Relaxed structures from a DFT study of these cases:
- a Si dangling bond (backed by two C and one N) with added Br near the interface of nitrided SiO2 on 4H-SiC(11-20)
- a Si dangling bond (backed by two C and one N) near the interface of nitrided SiO2 on 4H-SiC(11-20)

They can include metastable forms and reference structures, such as a clean host or a free molecule. Learned potentials proposed many of the starting structures, and made any amorphous part.

A periodic cell (BrC68H3N12O60Si107), relaxed in r2SCAN:
251
Lattice="10.6618 0 0 0 10.0772 0 0.2082 1.0451 27.3764" pbc="T T T"
Si 2.629 0.176 0.597
C 2.729 2.149 0.558
Si 7.98 0.376 0.738
Si 0.987 2.923 0.721
Si 9.941 5.421 0.696
Si 6.206 7.823 0.706
C 6.27 9.69 0.727
Si 6.272 2.852 0.796
Si 4.593 5.292 0.782
Si 0.936 7.859 0.786
N 7.846 2.128 0.928
N 6.216 4.608 0.907
N 0.879 4.675 0.88
N 4.632 7.043 0.904
N 10.018 7.162 0.934
N 1 9.621 0.861
C 8.936 4.674 2.131
C 3.609 9.672 2.135
Si 0.074 0.251 2.183
Si 5.362 0.272 2.216
C 0.054 2.144 2.166
Si 3.59 2.76 2.213
Si 8.912 2.78 2.182
C 3.585 4.656 2.228
Si 1.827 5.301 2.228
Si 7.167 5.293 2.205
C 1.882 7.175 2.233
C 7.207 7.181 2.158
Si 3.654 7.766 2.21
Si 8.981 7.816 2.2
C 8.958 9.714 2.168
C 5.347 2.156 2.259
Si 2.715 0.23 3.719
Si 8.067 0.261 3.744
C 2.697 2.131 3.736
Si 9.823 5.293 3.737
Si 6.3 7.809 3.739
C 6.284 9.702 3.739
C 8.066 2.163 3.761
Si 0.924 2.767 3.752
Si 6.273 2.779 3.774
C 0.939 4.66 3.765
C 6.287 4.672 3.768
Si 4.498 5.287 3.771
C 4.52 7.188 3.771
C 9.832 7.195 3.765
Si 0.959 7.808 3.767
C 0.934 9.699 3.753
Si 5.394 0.25 5.282
Si 0.058 0.251 5.295
C 0.05 2.145 5.294
C 5.383 2.146 5.299
Si 3.603 2.763 5.285
Si 8.939 2.773 5.301
C 3.606 4.653 5.298
C 8.94 4.662 5.284
Si 1.829 5.287 5.3
Si 7.166 5.295 5.299
C 1.843 7.183 5.299
C 7.176 7.189 5.284
Si 3.622 7.809 5.297
Si 8.95 7.811 5.298
C 3.613 9.697 5.271
C 8.943 9.701 5.287
C 2.717 2.144 6.828
C 8.048 2.148 6.838
Si 0.941 2.768 6.832
Si 6.271 2.772 6.834
C 0.943 4.657 6.835
C 6.275 4.661 6.835
Si 4.498 5.288 6.834
Si 9.831 5.291 6.827
C 4.505 7.184 6.835
C 9.837 7.185 6.832
Si 0.951 7.808 6.832
Si 6.281 7.81 6.821
C 0.947 9.697 6.836
C 6.277 9.698 6.821
Si 2.722 10.327 6.822
Si 8.054 10.331 6.828
C 5.381 2.147 8.363
C 10.714 2.143 8.369
Si 3.605 2.769 8.372
Si 8.937 2.768 8.377
C 3.607 4.658 8.369
C 8.94 4.657 8.366
Si 1.831 5.288 8.37
Si 7.165 5.292 8.368
C 1.841 7.183 8.363
C 7.172 7.185 8.354
Si 3.616 7.809 8.37
Si 8.948 7.807 8.365
C 3.61 9.698 8.365
C 8.945 9.697 8.366
Si 5.388 10.33 8.357
Si 10.72 10.327 8.38
C 2.712 2.144 9.918
C 8.043 2.144 9.917
Si 0.933 2.763 9.912
Si 6.267 2.772 9.898
C 0.939 4.652 9.905
C 6.274 4.661 9.905
Si 4.499 5.29 9.903
Si 9.825 5.284 9.907
C 4.511 7.187 9.907
C 9.841 7.179 9.897
Si 0.957 7.803 9.899
Si 6.288 7.809 9.891
C 0.948 9.693 9.929
C 6.279 9.697 9.885
Si 2.723 10.325 9.914
Si 8.057 10.327 9.906
C 10.704 2.137 11.448
C 5.382 2.156 11.428
C 3.619 4.664 11.44
Si 1.834 5.275 11.436
Si 7.152 5.294 11.444
C 1.85 7.182 11.421
C 7.18 7.19 11.42
Si 3.631 7.807 11.45
Si 8.967 7.807 11.432
C 8.941 9.699 11.447
Si 5.399 10.331 11.416
Si 3.593 2.772 11.46
Si 8.92 2.754 11.469
C 8.924 4.648 11.451
C 3.612 9.704 11.459
Si 10.719 10.316 11.481
C 8.019 2.132 13.046
C 2.666 2.15 13.04
Si 0.89 2.729 13.016
Si 6.251 2.779 12.985
C 0.931 4.633 12.982
C 6.265 4.668 13.023
Si 4.48 5.296 13.001
Si 9.844 5.29 12.962
C 4.554 7.178 13.01
C 9.889 7.178 12.964
Si 0.996 7.795 12.979
Si 6.32 7.804 12.978
C 6.293 9.699 12.952
Si 2.706 10.343 13.009
Si 8.07 10.305 13.016
C 0.952 9.684 13.081
N 2.016 7.112 14.245
N 10.574 2.011 14.329
N 5.223 2.149 14.259
N 3.49 4.631 14.316
N 7.322 7.145 14.28
Si 1.88 5.377 14.418
Si 8.935 7.823 14.444
N 9.011 9.585 14.353
Si 5.346 10.463 14.37
Si 8.99 2.771 14.542
Si 3.641 2.878 14.468
C 8.996 4.674 14.544
Si 7.24 5.385 14.472
Si 3.595 7.824 14.473
C 3.651 9.69 14.485
Si 10.6 10.335 14.566
H 3.142 10.043 15.392
O 6.357 10.126 15.572
O 0.912 5.161 15.734
H 8.41 2.278 15.81
O 6.474 4.929 15.823
O 9.638 7.113 15.756
Si 9.97 5.5 15.918
O 4.217 7.302 15.879
O 3.137 2.515 15.991
O 0.451 9.899 16.078
O 4.159 4.668 17.12
Si 5.74 5.035 17.241
Si 6.401 10.008 17.152
Si 3.331 3.313 17.407
O 9.506 5.032 17.399
Si 4.637 7.581 17.411
O 5.147 9.102 17.602
O 7.792 9.339 17.559
Si 0.533 9.99 17.711
O 6.406 1.4 17.774
O 5.826 6.549 17.787
O 0.353 1.464 18.103
O 1.894 3.584 18.062
O 6.398 3.981 18.267
O 1.97 9.49 18.267
O 3.379 7.334 18.394
O 4.208 2.488 18.502
O 10.091 9.143 18.562
Si 5.815 2.543 18.72
Si 0.939 2.667 18.993
Si 9.855 5.032 18.977
Si 8.531 9.272 18.987
O 0.383 6.108 19.246
Si 2.746 8.509 19.305
O 10.341 3.566 19.456
O 7.868 8.007 19.746
O 8.61 5.484 19.922
O 8.265 10.572 19.926
O 3.999 9.226 20.027
O 1.829 2.122 20.221
O 6.277 2.283 20.23
O 1.766 7.935 20.461
Si 0.618 6.832 20.681
Si 8.408 6.876 20.753
Si 7.206 1.171 20.957
O 9.869 7.448 21.206
Si 4.589 9.699 21.45
O 6.17 10.09 21.458
Si 2.397 1.796 21.683
O 3.754 0.948 21.783
O 0.977 5.717 21.797
O 7.441 6.653 22.019
O 8.067 1.949 22.09
O 1.196 0.975 22.418
O 2.813 3.136 22.5
O 4.299 8.515 22.512
O 9.725 4.059 22.686
O 7.024 4.225 22.872
Si 8.325 3.261 23.018
Si 0.229 5.137 23.112
Si 6.84 5.788 23.27
O 5.29 6.251 23.557
Si 4.904 7.826 23.839
O 1.418 4.588 24.036
O 10.239 6.297 24.012
Si 1.067 10.871 24.02
Si 2.482 3.399 24.063
O 6.352 8.465 24.067
O 10.184 10.835 24.437
O 1.875 9.575 24.517
O 8.472 2.762 24.558
O 7.714 5.962 24.635
O 1.845 2.048 24.676
O 7.548 10.487 24.848
O 8.883 8.26 24.931
O 3.704 3.762 25.046
Si 9.109 6.668 25.084
O 3.964 8.195 25.12
Si 7.428 8.918 25.147
Si 8.85 1.307 25.151
Si 2.823 9.167 25.76
Br 10.638 3.577 26.348
Si 4.065 4.004 26.599
O 9.475 6.275 26.606
O 6.96 8.444 26.617
O 3.375 10.484 26.612
O 9.019 1.151 26.749
O 5.607 3.473 26.844
O 4.124 5.629 26.845
O 1.87 8.373 26.803
H 5.953 11.083 27.204

A periodic cell (BrC68H3N12O60Si107, charge +1, net moment 1 μB), relaxed in r2SCAN:
251
Lattice="10.6618 0 0 0 10.0772 0 0.2082 1.0451 27.3764" pbc="T T T"
Si 2.629 0.176 0.587
C 2.729 2.148 0.558
Si 7.98 0.375 0.729
Si 0.987 2.922 0.713
Si 9.94 5.422 0.687
Si 6.205 7.823 0.697
C 6.269 9.69 0.723
Si 6.271 2.853 0.789
Si 4.592 5.292 0.775
Si 0.935 7.859 0.779
N 7.844 2.127 0.93
N 6.214 4.607 0.907
N 0.877 4.674 0.881
N 4.632 7.042 0.905
N 10.018 7.162 0.935
N 1.001 9.62 0.862
C 8.935 4.675 2.129
C 3.607 9.672 2.135
Si 0.073 0.252 2.176
Si 5.361 0.272 2.208
C 0.054 2.144 2.166
Si 3.588 2.759 2.206
Si 8.912 2.781 2.176
C 3.584 4.655 2.227
Si 1.825 5.302 2.221
Si 7.166 5.295 2.199
C 1.881 7.175 2.233
C 7.206 7.182 2.156
Si 3.652 7.766 2.204
Si 8.98 7.816 2.193
C 8.957 9.715 2.167
C 5.346 2.156 2.259
Si 2.715 0.23 3.712
Si 8.067 0.262 3.737
C 2.696 2.13 3.736
Si 0.921 2.767 3.746
Si 9.819 5.294 3.73
Si 6.3 7.81 3.731
C 6.283 9.702 3.737
C 8.065 2.163 3.76
Si 6.27 2.779 3.769
C 0.938 4.66 3.766
C 6.287 4.672 3.767
Si 4.495 5.287 3.765
C 4.519 7.187 3.771
C 9.831 7.194 3.764
Si 0.958 7.808 3.762
C 0.934 9.699 3.753
Si 0.059 0.252 5.291
Si 5.395 0.251 5.277
C 0.05 2.145 5.295
C 5.382 2.145 5.299
Si 3.598 2.763 5.281
Si 8.934 2.774 5.298
C 3.606 4.653 5.299
C 8.941 4.662 5.284
Si 1.824 5.287 5.297
Si 7.161 5.296 5.295
C 1.843 7.182 5.3
C 7.175 7.188 5.283
Si 3.623 7.809 5.293
Si 8.951 7.812 5.294
C 3.612 9.697 5.272
C 8.942 9.7 5.287
C 2.716 2.143 6.83
C 8.048 2.147 6.84
Si 0.934 2.769 6.832
Si 6.265 2.773 6.833
C 0.943 4.656 6.838
C 6.276 4.66 6.836
Si 4.492 5.288 6.834
Si 9.825 5.292 6.826
C 4.504 7.183 6.836
C 9.836 7.184 6.833
Si 0.953 7.809 6.832
Si 6.283 7.811 6.82
C 0.945 9.696 6.839
C 6.275 9.698 6.821
Si 2.724 10.328 6.821
Si 8.056 10.332 6.827
C 5.381 2.147 8.365
C 10.713 2.142 8.373
Si 3.598 2.769 8.376
Si 8.931 2.768 8.381
C 3.608 4.657 8.372
C 8.94 4.656 8.369
Si 1.825 5.288 8.374
Si 7.159 5.293 8.371
C 1.84 7.181 8.366
C 7.171 7.184 8.356
Si 3.618 7.81 8.375
Si 8.95 7.809 8.369
C 3.609 9.698 8.368
C 8.943 9.696 8.368
Si 5.39 10.331 8.36
Si 10.722 10.327 8.384
C 2.712 2.143 9.922
C 8.043 2.144 9.922
Si 0.927 2.763 9.92
Si 6.261 2.773 9.904
C 0.94 4.651 9.909
C 6.275 4.66 9.909
Si 4.494 5.29 9.91
Si 9.819 5.284 9.914
C 4.511 7.186 9.912
C 9.84 7.178 9.9
Si 0.958 7.804 9.908
Si 6.29 7.811 9.898
C 0.947 9.692 9.934
C 6.278 9.697 9.888
Si 2.725 10.326 9.922
Si 8.058 10.328 9.914
C 5.382 2.156 11.432
C 3.619 4.664 11.445
Si 1.83 5.275 11.446
C 1.85 7.181 11.426
C 7.181 7.189 11.425
Si 8.968 7.808 11.443
Si 5.4 10.332 11.426
C 10.704 2.137 11.454
Si 3.589 2.772 11.471
Si 8.917 2.754 11.479
C 8.925 4.648 11.456
Si 7.149 5.294 11.454
Si 3.633 7.807 11.461
C 3.611 9.703 11.465
C 8.942 9.698 11.451
Si 10.721 10.317 11.493
C 2.666 2.151 13.046
Si 0.89 2.729 13.028
Si 6.25 2.779 12.994
C 0.932 4.633 12.989
C 6.265 4.668 13.028
Si 4.48 5.297 13.012
Si 9.842 5.289 12.975
C 4.554 7.178 13.015
C 9.89 7.177 12.97
Si 0.997 7.796 12.992
Si 6.32 7.805 12.989
C 6.294 9.698 12.956
Si 2.707 10.344 13.022
Si 8.07 10.306 13.028
C 8.019 2.132 13.051
C 0.951 9.684 13.087
N 2.018 7.112 14.249
N 10.574 2.011 14.335
N 5.222 2.148 14.262
N 3.489 4.631 14.319
N 7.324 7.143 14.284
Si 1.881 5.378 14.431
N 9.014 9.584 14.355
Si 5.349 10.462 14.383
Si 3.642 2.878 14.483
Si 7.239 5.383 14.486
Si 3.597 7.824 14.487
Si 8.935 7.822 14.458
C 3.653 9.691 14.493
Si 8.99 2.772 14.555
C 8.996 4.673 14.552
Si 10.603 10.335 14.582
H 3.147 10.042 15.403
O 6.368 10.121 15.573
O 0.911 5.16 15.739
H 8.406 2.272 15.816
O 6.468 4.926 15.827
O 9.641 7.111 15.762
Si 9.97 5.498 15.934
O 4.226 7.295 15.88
O 3.137 2.512 15.998
O 0.455 9.892 16.082
O 4.157 4.663 17.121
Si 6.405 10.006 17.158
Si 5.738 5.03 17.252
Si 3.329 3.31 17.42
O 9.5 5.026 17.405
Si 4.638 7.578 17.418
O 5.146 9.1 17.594
O 7.795 9.335 17.561
Si 0.535 9.986 17.722
O 6.402 1.401 17.768
O 5.827 6.546 17.791
O 0.349 1.463 18.096
O 1.888 3.581 18.063
O 6.399 3.976 18.272
O 1.975 9.49 18.271
O 3.373 7.33 18.388
O 4.208 2.485 18.51
O 10.093 9.136 18.564
Si 5.816 2.538 18.727
Si 0.933 2.662 18.996
Si 9.85 5.026 18.987
Si 8.533 9.265 18.993
O 0.378 6.102 19.247
Si 2.747 8.503 19.309
O 10.336 3.558 19.458
O 7.867 8 19.746
O 8.603 5.477 19.927
O 8.266 10.566 19.927
O 4.008 9.21 20.026
O 1.825 2.112 20.218
O 6.279 2.273 20.233
O 1.763 7.931 20.461
Si 0.616 6.827 20.683
Si 8.405 6.871 20.758
Si 7.208 1.162 20.963
O 9.867 7.442 21.209
Si 4.591 9.691 21.449
O 6.172 10.08 21.462
Si 2.396 1.787 21.678
O 3.753 0.941 21.772
O 0.979 5.712 21.796
O 7.438 6.648 22.024
O 8.068 1.94 22.096
O 1.196 0.967 22.416
O 2.809 3.127 22.498
O 4.293 8.511 22.516
O 9.722 4.056 22.683
O 7.022 4.217 22.875
Si 8.325 3.255 23.016
Si 0.227 5.131 23.108
Si 6.836 5.78 23.27
O 5.287 6.244 23.561
Si 4.902 7.819 23.837
O 1.41 4.578 24.039
O 10.24 6.29 24.012
Si 1.065 10.863 24.016
Si 2.477 3.39 24.057
O 6.35 8.46 24.066
O 10.183 10.821 24.438
O 1.875 9.568 24.517
O 8.479 2.758 24.559
O 7.71 5.956 24.638
O 1.84 2.041 24.678
O 8.883 8.256 24.932
O 7.543 10.484 24.858
O 3.699 3.755 25.044
Si 8.85 1.3 25.145
Si 9.106 6.663 25.076
O 3.968 8.188 25.126
Si 7.427 8.913 25.141
Si 2.826 9.161 25.753
Br 10.634 3.574 26.351
Si 4.064 4.002 26.59
O 9.471 6.273 26.604
O 6.961 8.437 26.617
O 3.376 10.479 26.613
O 9.024 1.151 26.748
O 5.605 3.471 26.844
O 4.12 5.626 26.845
O 1.875 8.37 26.805
H 5.954 11.082 27.198

A periodic cell (BrC68H3N12O60Si107), relaxed in HSE06:
251
Lattice="10.6618 0 0 0 10.0772 0 0.2082 1.0451 27.3764" pbc="T T T"
Si 2.627 0.17 0.619
C 2.726 2.143 0.582
Si 0.986 2.917 0.746
Si 9.944 5.414 0.71
Si 6.207 7.817 0.726
C 6.269 9.684 0.746
Si 7.978 0.373 0.755
Si 6.265 2.845 0.818
Si 4.596 5.283 0.808
Si 0.941 7.853 0.804
N 6.214 4.598 0.929
N 0.879 4.667 0.901
N 4.639 7.032 0.927
N 1.002 9.613 0.884
N 7.84 2.121 0.95
N 10.026 7.153 0.954
C 8.936 4.667 2.142
Si 0.075 0.243 2.201
Si 5.362 0.264 2.233
C 0.051 2.136 2.184
Si 3.587 2.752 2.23
Si 8.91 2.773 2.197
C 3.584 4.647 2.247
Si 1.826 5.294 2.244
Si 7.168 5.285 2.222
C 1.887 7.166 2.248
C 7.212 7.173 2.171
Si 3.658 7.757 2.227
Si 8.985 7.807 2.215
C 3.61 9.664 2.15
C 8.96 9.707 2.18
C 5.343 2.147 2.277
Si 2.715 0.222 3.73
C 2.693 2.122 3.749
Si 9.823 5.286 3.746
Si 6.303 7.801 3.748
Si 8.067 0.254 3.754
C 8.064 2.156 3.772
Si 0.922 2.759 3.764
Si 6.273 2.771 3.786
C 0.938 4.652 3.777
C 6.287 4.664 3.78
Si 4.5 5.279 3.783
C 4.524 7.179 3.784
C 9.835 7.187 3.776
Si 0.961 7.8 3.777
C 0.935 9.691 3.765
C 6.285 9.694 3.751
Si 0.058 0.244 5.303
Si 5.394 0.243 5.289
C 0.048 2.137 5.302
C 5.381 2.137 5.306
Si 3.602 2.755 5.293
Si 8.938 2.766 5.308
C 3.606 4.645 5.307
C 8.941 4.655 5.289
Si 1.83 5.279 5.307
Si 7.167 5.288 5.307
C 1.847 7.175 5.306
C 7.179 7.181 5.29
Si 3.624 7.801 5.305
Si 8.952 7.804 5.305
C 3.614 9.69 5.279
C 8.944 9.693 5.294
C 2.715 2.136 6.832
C 8.046 2.14 6.841
Si 0.941 2.761 6.835
Si 6.27 2.765 6.837
C 0.943 4.649 6.838
C 6.276 4.653 6.838
Si 4.499 5.281 6.838
Si 9.833 5.284 6.829
C 4.508 7.176 6.838
C 9.84 7.178 6.834
Si 0.953 7.801 6.835
Si 6.283 7.803 6.823
C 0.948 9.689 6.84
C 6.278 9.69 6.824
Si 2.722 10.32 6.825
Si 8.054 10.324 6.83
C 5.379 2.14 8.362
C 10.712 2.135 8.368
Si 3.604 2.762 8.372
Si 8.937 2.761 8.376
C 8.94 4.649 8.364
C 3.608 4.651 8.368
Si 1.833 5.281 8.369
Si 7.167 5.285 8.368
C 1.844 7.176 8.361
C 7.175 7.178 8.352
Si 3.618 7.802 8.37
Si 8.95 7.801 8.363
C 3.611 9.691 8.364
C 8.945 9.69 8.365
Si 5.387 10.323 8.356
Si 10.72 10.32 8.38
C 2.71 2.137 9.914
C 8.041 2.137 9.912
Si 0.932 2.756 9.907
Si 6.266 2.766 9.892
C 0.939 4.645 9.899
C 6.274 4.654 9.9
Si 4.501 5.284 9.898
Si 9.826 5.277 9.901
C 4.515 7.18 9.903
C 9.844 7.172 9.89
Si 0.958 7.797 9.893
Si 6.29 7.803 9.884
C 0.949 9.686 9.925
C 6.28 9.691 9.881
Si 2.724 10.319 9.909
Si 8.056 10.321 9.901
C 5.38 2.149 11.418
C 10.702 2.13 11.437
C 8.924 4.642 11.441
C 3.62 4.657 11.43
Si 1.835 5.269 11.426
Si 7.153 5.288 11.436
C 1.855 7.176 11.409
C 7.183 7.184 11.409
Si 3.634 7.8 11.442
Si 8.969 7.801 11.421
C 8.943 9.693 11.438
Si 5.4 10.325 11.409
Si 8.919 2.747 11.46
Si 3.592 2.766 11.453
C 3.614 9.697 11.45
Si 10.719 10.31 11.475
Si 9.845 5.285 12.948
C 9.895 7.171 12.946
C 6.297 9.693 12.942
C 2.663 2.145 13.028
C 8.017 2.127 13.033
Si 0.888 2.721 13.001
Si 6.249 2.772 12.97
C 0.93 4.625 12.966
C 6.265 4.662 13.011
Si 4.48 5.29 12.987
C 4.559 7.172 12.999
Si 1 7.79 12.962
Si 6.324 7.798 12.962
Si 2.707 10.338 12.995
Si 8.073 10.3 13.003
C 0.953 9.678 13.071
N 5.218 2.143 14.238
N 2.021 7.106 14.221
N 10.571 2.005 14.309
N 3.487 4.625 14.295
N 7.329 7.138 14.256
N 9.014 9.578 14.335
Si 1.88 5.374 14.395
Si 8.939 7.817 14.419
Si 5.345 10.459 14.355
Si 8.992 2.768 14.522
Si 3.64 2.875 14.453
C 8.999 4.67 14.529
Si 7.244 5.383 14.455
Si 3.594 7.821 14.457
C 3.651 9.686 14.467
Si 10.599 10.332 14.555
H 3.143 10.04 15.373
O 6.344 10.127 15.567
O 0.912 5.165 15.709
O 9.64 7.111 15.729
H 8.417 2.278 15.792
O 6.477 4.942 15.807
Si 9.975 5.504 15.897
O 4.199 7.309 15.871
O 3.145 2.519 15.978
O 0.443 9.914 16.074
O 4.16 4.67 17.099
Si 6.382 10.011 17.146
Si 5.737 5.042 17.22
Si 3.334 3.318 17.392
O 9.521 5.054 17.383
Si 4.623 7.584 17.4
O 5.128 9.104 17.59
O 7.764 9.341 17.571
Si 0.528 9.994 17.707
O 6.39 1.403 17.764
O 5.814 6.553 17.769
O 0.377 1.464 18.111
O 1.9 3.583 18.054
O 6.397 3.988 18.241
O 1.951 9.468 18.27
O 3.375 7.331 18.391
O 4.209 2.502 18.49
O 10.07 9.165 18.548
Si 5.814 2.556 18.704
Si 0.942 2.679 18.992
Si 9.858 5.042 18.961
Si 8.517 9.287 18.99
O 0.392 6.098 19.257
Si 2.738 8.497 19.307
O 10.333 3.571 19.426
O 7.873 8.023 19.759
O 8.61 5.5 19.897
O 8.254 10.586 19.928
O 3.988 9.215 20.03
O 1.812 2.165 20.245
O 6.28 2.305 20.212
O 1.767 7.92 20.466
Si 0.62 6.82 20.691
Si 8.411 6.878 20.747
Si 7.195 1.193 20.95
O 9.871 7.438 21.206
Si 4.578 9.712 21.443
O 6.153 10.118 21.444
Si 2.388 1.814 21.696
O 3.737 0.958 21.759
O 0.973 5.717 21.815
O 7.445 6.642 22.011
O 8.049 1.97 22.088
O 1.195 0.987 22.435
O 2.821 3.135 22.531
O 4.305 8.542 22.522
O 9.706 4.076 22.695
O 7.014 4.235 22.897
Si 8.313 3.269 23.026
Si 0.217 5.142 23.125
Si 6.84 5.802 23.273
O 5.294 6.275 23.553
Si 4.904 7.846 23.844
O 1.395 4.575 24.049
O 10.239 6.304 24.027
Si 1.062 10.876 24.034
Si 2.472 3.4 24.087
O 6.353 8.476 24.084
O 1.867 9.582 24.535
O 10.18 10.836 24.451
O 8.476 2.759 24.558
O 7.716 5.98 24.635
O 1.834 2.05 24.695
O 7.548 10.489 24.868
O 8.881 8.265 24.957
O 3.684 3.768 25.077
Si 9.11 6.675 25.098
O 3.959 8.211 25.121
Si 8.849 1.31 25.164
Si 7.426 8.922 25.166
Si 2.818 9.173 25.773
Br 10.636 3.577 26.38
Si 4.06 4.002 26.626
O 9.482 6.276 26.616
O 6.954 8.45 26.633
O 3.368 10.485 26.63
O 9.011 1.163 26.761
O 1.872 8.378 26.818
O 5.599 3.469 26.868
O 4.123 5.623 26.873
H 5.952 11.076 27.225
